compound  symmetry  case  method  remark  result
MgO  Fm-3m  Rh on Mg's site, net spin 0 μB at charge +1 and 1 μB at charge 0  DFT-HSE06  such values missed their lab check  Franck–Condon shift d_FC in charge state +1, from the geometry of charge state 0 1.57 eV; Huang–Rhys factor in charge state +1, starting from the geometry of charge state 0 22; accepting-mode phonon energy ħΩ for charge state +1, along the +1/0 configuration coordinate 67 meV; Franck–Condon shift d_FC in charge state 0, from the geometry of charge state +1 1.69 eV; Huang–Rhys factor in charge state 0, starting from the geometry of charge state +1 24; accepting-mode phonon energy ħΩ for charge state 0, along the +1/0 configuration coordinate 66 meV
amorphous Ga-Zn mixed oxide with a molar Ga-to-Zn ratio of 5:1  -  O atom (bonded to 3 Ga; 2.77 Å from the defect) at interstitial H (charge -1; as H on metal; nearest metals Ga at 1.6 Å, Zn at 1.9 Å, Ga at 3.0 Å, Ga at 3.2 Å and Ga at 3.2 Å)  DFT-r2SCAN  such values missed their lab check; a learned potential made the glass; usually not the lowest form at this charge  ¹⁷O C_Q 4.45 MHz; η_Q 0.41
CuAu-I ordered As₂GaIn  -  rhenium substituting for gallium (Re_Ga), M_tot = 1 μ_B at q = +1, M_tot = 0 μ_B at q = 0  DD-r2SCAN  -  ε(0/+1) − E_v 0.46 eV; E_c − ε(0/+1) 0.19 eV
gaseous MnCp(CO)(SMe2)⁺  -  sextet, cation of: carbonyl(cyclopentadienyl)(dimethyl sulfide)manganese  r2SCAN-D4//ωB97X-D3(BJ)  a ground state's spin is unsure  ΔE_elec (quartet − sextet) -0.39 eV
elementary step CH₃CH₂OH* → CH₃CHOH* + H* on Mo(110) precovered with 2.3 cyclopentadienyl groups per nm²  -  surface cell area 1.75 nm²  RPBE//rev-vdW-DF2  not checked against measurements  ΔE_r (each adsorbed species calculated separately) -0.14 eV
ZrSi₂ (zirconium disilicide)  Cmcm, No. 63  iron substituting for zirconium (Fe_Zr), rich limits from the elemental reference phases or the onset of spontaneous vacancy formation, neglecting secondary compound phases  optB86b-vdW on r2SCAN geometries  not checked against measurements; may not be converged with the cell's size  Fe impurity formation energy in the Zr-rich limit, referenced to bulk Fe 3.26 eV; Fe impurity formation energy in the Si-rich limit, referenced to bulk Fe 1.25 eV
pristine monoclinic ZrO₂(-111)  -  surface O atom (bonded to 2 Zr, and to B of the adsorbate; level with the adsorbate-free surface's top heavy atom) beside intact adsorbed BF3, surface coverage 0.75 nm⁻²  r2SCAN+rVV10  -  length of the shortest oxygen–zirconium bond 2.09 Å; largest bond length d(O–Zr) 2.20 Å; O–B bond length to the adsorbate 1.41 Å
Ir  Fm-3m  Cu-O pair (Cu on Ir's site and O off-centre on a vacant Ir site), 108-site supercell, 4.85 Å apart, on lattice sites 4.72 Å apart, sharing no host neighbours, O beside 3 Ir  DFT-r2SCAN  -  V_rel(pair) − ΣV_rel(isolated defects) 0.1 Å^3; maximum host-atom displacement 0.12 Å; Bader charge on Cu 0.39 e; closest Cu-Ir contact 2.72 Å; displacement of Cu from the ideal lattice site 0.01 Å; Bader charge on O -0.79 e